YAuH₂O₄ (Pm, No. 6)
functional: DFT (PBE)
remark: doubtful: the cell and its end members may not have kept one structure
ΔE_mix vs. Pmn21 YHO₂ and Pmn21 AuHO₂: 76.97 meV atom⁻¹

monoclinic As₂Te₃
functional: PET-MAD-S 1.6 (machine-learned potential)
heat of formation: -0.01 eV atom⁻¹
expt.: formation enthalpy = -9 kcal/mol (298 K)

In₄GaAlAs₆ (P1, No. 1), neutral interstitial Al, 24-atom host supercell, chemical potentials taken from the elemental phases
functional: DFT-LDA
remark: doubtful
formation energy E_f: 1.64 eV

Al4GeO8 (C2/m), neutral Al interstitial, 26-atom cell, from the pure elements
functional: DFT (PBEsol)
formation energy E_f: 1.32 eV

Ti₂Pt₂AlAs (Pmn2₁, No. 31), (100) slab, 3.9 Å thick film
functional: DFT (PBEsol)
mean NN distance: 2.516 Å
separation of the film's two opposite outermost atomic planes: 2.957 Å
minimum distance between any two atoms: 2.421 Å

Ti2BC (P21/m), (100) surface, 13.1 Å film
functional: DFT (PBEsol)
mean NN distance: 2.002 Å
separation of the film's two opposite outermost atomic planes: 11.72 Å
minimum distance between any two atoms: 1.770 Å

NaCu₇O₄ (C2/m, No. 12), Cl-on-O substitution (4-fold site), substitution level 1/8
functional: DFT (PBEsol)
remark: doubtful: the moment doesn't fit the electron count, so bands are partly filled on this k-mesh
total spin magnetic moment of the cell: 0.619 μ_B
maximum local spin moment: 0.078 μ_B

tetragonal HfO₂, (101) slab, 8.8 Å thick film
functional: DFT (PBEsol)
γ_surf: 1.22 J m⁻²

Ni₂ZnGe (Fm-3m, No. 225), neutral Ge vacancy, 32-atom host supercell, chemical potentials taken from the elemental phases
functional: WC
remark: doubtful: it includes the strain energy of another functional's geometry
formation energy E_f: 2.02 eV

tetradymite-type Sb₂SeTe₂, neutral Te on the Se site, referenced to the elemental phases, 35 atoms per supercell, biaxial ε∥ = +2% in (0001)
functional: PET-OMat-S+D3(BJ) (machine-learned potential)
formation energy E_f: 0.43 eV

HfZrWMo3 (R3m), Fe substituting for Mo, 1 in 12
functional: DFT (PBEsol)
a: 5.285 Å
c-axis lattice parameter: 13.03 Å
mean dopant-site bond length (CN = 6): 2.599 Å
lattice volume change on a per-atom basis: -1.355 %

CoNiSi (Pnma, No. 62), (010) slab, 3.6 Å thick film
functional: DFT (PBE)
DOS near EF (about ±0.2 eV): 1.431 states/eV per atom

Nb2CS2, P substituting for S in a sheet, 25% P
functional: rSCAN
remark: doubtful
work function φ: 6.13 eV

NiSi₂ (Fm-3m, No. 225)
functional: r2SCAN+rVV10
DOS near EF (about ±0.4 eV): 0.267 states/eV per atom

In3N2As (P63mc), Si substituting for As, 25% Si
functional: DFT (PBE)
remark: doubtful
total spin magnetic moment of the cell: 0.000 μ_B
maximum local spin moment: 0.001 μ_B

L12 Pt₃Zn (Pm-3m, No. 221), neutral Zn on the Pt site, calculated in a cell of 32 atoms
functional: DFT (PBEsol)
average outward relaxation of the first-neighbor shell around the defect: -0.016 Å
maximum host-atom displacement Δr_max: 0.045 Å